| compound | symmetry | system | method | remark | result | experiment |
|---|---|---|---|---|---|---|
| SnCdFe3 | R3m | - | PET-OMat-S (machine-learned potential) | - | shear modulus (Hill average) 32.81 GPa; Young's modulus (Hill average) 87.63 GPa; elastic constant C11 146.7 GPa; elastic constant C12 85.50 GPa; elastic constant C13 44.40 GPa; elastic constant C33 158.3 GPa | - |
| HfZrN2 | Pmmn | - | PET-OMat-S (machine-learned potential) | - | shear modulus (Hill average) 142.9 GPa; Young's modulus (Hill average) 357.2 GPa; Poisson's ratio (Hill average) 0.249; longitudinal speed of sound in a polycrystal 6.431 km/s; transverse speed of sound in a polycrystal 3.716 km/s; elastic Debye temperature 537.3 K | - |
| CuAu-ordered Ga2PAs | P-4m2 | - | PET-OMat-S (machine-learned potential) | - | shear modulus (Hill average) 42.43 GPa; Young's modulus (Hill average) 104.7 GPa; elastic constant C11 129.5 GPa; elastic constant C12 21.04 GPa; elastic constant C13 45.54 GPa; elastic constant C33 106.6 GPa | - |
| Zr3HfSi4 | Pm | - | PET-MAD-S 1.6 (machine-learned potential) | - | shear modulus (Hill average) 90.07 GPa; Young's modulus (Hill average) 220.0 GPa | - |
| AlGaSc2O6 | R3 | - | MACE-MPA-0 (machine-learned potential) | - | shear modulus (Hill average) 87.38 GPa; Young's modulus (Hill average) 224.7 GPa; elastic constant C11 336.1 GPa; elastic constant C12 156.0 GPa; elastic constant C13 97.03 GPa; elastic constant C33 240.9 GPa | - |
| Ni2Pt2Fe | Imm2 | - | EAM (force field) | - | shear modulus (Hill average) 47.79 GPa; Young's modulus (Hill average) 132.2 GPa; Poisson's ratio (Hill average) 0.383; longitudinal speed of sound in a polycrystal 4.081 km/s; transverse speed of sound in a polycrystal 1.778 km/s; elastic Debye temperature 258.4 K | - |
| TiVSi4 | F222 | - | PET-OMat-S (machine-learned potential) | - | shear modulus (Hill average) 119.8 GPa; Young's modulus (Hill average) 286.5 GPa | - |
| rock-salt VC | - | - | SevenNet-l3i5 (machine-learned potential) | - | shear modulus (Hill average) 151.2 GPa; Young's modulus (Hill average) 389.4 GPa; elastic constant C11 669.5 GPa; elastic constant C12 124.3 GPa; elastic constant C44 99.62 GPa; Poisson's ratio (Hill average) 0.288 | shear modulus = 157 GPa (298 K), Young's modulus = 434 GPa (ceramic, 298 K, self-bonded sintered compact), Poisson's ratio = 0.22 (cubic) |
| GaAlP2 | R3m | on the lattice of GaAlAs2 | SevenNet-0 (machine-learned potential) | - | shear modulus (Hill average) 36.73 GPa; Young's modulus (Hill average) 84.95 GPa; elastic constant C11 92.48 GPa; elastic constant C12 17.35 GPa; elastic constant C13 14.67 GPa; elastic constant C33 92.60 GPa | - |
| Zn4S2SeTe | P3m1 | - | Stillinger-Weber (force field) | - | shear modulus (Hill average) 35.98 GPa; Young's modulus (Hill average) 96.19 GPa; elastic constant C11 168.6 GPa; elastic constant C12 84.75 GPa; elastic constant C13 64.40 GPa; elastic constant C33 131.6 GPa | - |
| kyanite (Al2SiO5) | P-1 | - | PBEsol | - | shear modulus (Hill average) 123.2 GPa; Young's modulus (Hill average) 300.6 GPa | shear modulus = 96.6 GPa (kyanite, 298 K); Al2SiO5 (sillimanite, Pnma): Young's modulus = 236 GPa (single crystal, isotropic average) |
| CuZn5O6 | Cm | - | MACE-MPA-0 (machine-learned potential) | - | shear modulus (Hill average) 33.63 GPa; Young's modulus (Hill average) 92.70 GPa | - |
| Zn6SSe5 | P3m1 | - | PET-MAD-S 1.6 (machine-learned potential) | - | shear modulus (Hill average) 29.56 GPa; Young's modulus (Hill average) 76.63 GPa; elastic constant C11 104.4 GPa; elastic constant C12 45.37 GPa; elastic constant C13 35.69 GPa; elastic constant C33 122.8 GPa | - |
| GaSc3N4 | P4/mmm | - | r2SCAN | - | shear modulus (Hill average) 154.2 GPa; Young's modulus (Hill average) 371.5 GPa; elastic constant C11 425.3 GPa; elastic constant C12 64.94 GPa; elastic constant C13 130.1 GPa | - |
| BiZnLiS4 | I-4 | at 0.5 GPa | MACE-MPA-0+D3(BJ) (machine-learned potential) | doubtful: it relaxed to a cell whose proportions differ from the given one's by over 8% | shear modulus (Hill average) 14.26 GPa; Young's modulus (Hill average) 38.38 GPa; elastic constant C11 45.82 GPa; elastic constant C12 34.75 GPa; elastic constant C13 39.23 GPa; elastic constant C33 66.67 GPa | - |
| PbBaF2I2 | R-3m | - | SevenNet-0 (machine-learned potential) | - | shear modulus (Hill average) 7.10 GPa; Young's modulus (Hill average) 19.38 GPa; elastic constant C11 49.11 GPa; elastic constant C12 29.44 GPa; elastic constant C13 12.97 GPa; elastic constant C33 25.68 GPa | - |